First-principles data

Compound & Space group & System & Functional & Remark & Result \\
\hline
Sn$_{2}$ZrTiO$_{6}$ & R3m & - & PBEsol & - & maximum zone-centre vibrational frequency of the computational cell 784.8 1/cm; m$_{h}$* (harmonic average over directions) 0.684 m0; Hill shear modulus 42.42 GPa; VRH Young's modulus 114.0 GPa; elastic stiffness c11 229.7 GPa; elastic stiffness c12 118.9 GPa \\
Ru2Ir5Co5 & P3m1 & Pt substituting for Ir (site 1 of 5), 6.67% Pt & PBEsol & - & electronic DOS in a window of about ±0.4 eV centered on the Fermi energy 1.159 states/eV per atom; degree of spin polarisation around E$_{F}$ -3.98 %; net spin magnetic moment per cell 22.72 μ_B; highest spin magnetic moment among all atomic sites 1.745 μ_B \\
Sc$_{2}$Pt(001) surface & Pnma & 16.5 Å film & revPBE & doubtful: it includes the strain energy of another functional's geometry & specific surface energy 1.16 J m-2 \\
FeB-type HfSi(100) surface & - & 6.9 Å film & r2SCAN+rVV10 & - & electronic DOS in a window of about ±0.2 eV centered on the Fermi energy 0.407 states/eV per atom \\
BiSbN$_{2}$F$_{2}$ & C2/c & - & PBE+D3(BJ) & - & effective mass of electrons 0.90 m0 \\
CsTaTe3 (10-10) surface & #194 & 6.9 Å thick film & WC & - & WF 3.66 eV \\
KF & Fm-3m & (110) surface, 20.6 Å film & PBE & doubtful: it includes the strain energy of another functional's geometry & specific surface energy 0.40 J m-2 \\
Cd$_{5}$S$_{3}$SeTe & R3m & - & PBEsol & - & lowest ω$_{opt}$(Γ) (< 0 if imaginary) 21.56 1/cm \\
MgHfN$_{2}$(110) surface & I$\bar{4}$2d & 3.4 Å film & PBE & - & E$_{vac}$ − E$_{VBM}$ 3.93 eV \\
W3S4Se2 & Cm & neutral W vacancy (next to 5 S and 1 Se), 27-atom cell, from the pure elements & PET-OMat-S (machine-learned potential) & doubtful: it includes the strain energy of another functional's geometry & E$_{f}$ 5.32 eV \\
Cu3Al2 & - & (001) film, about 8 Å thick ({210} on the underlying cubic axes), with Sn for the outermost Al & PBEsol & - & electronic DOS in a window of about ±0.2 eV centered on the Fermi energy 0.303 states/eV per atom \\
Pb$_{9}$Cd$_{3}$SeS$_{5}$Te$_{6}$ & Cm & - & PBEsol & - & mean atomic volume 28.0 Å^3/atom \\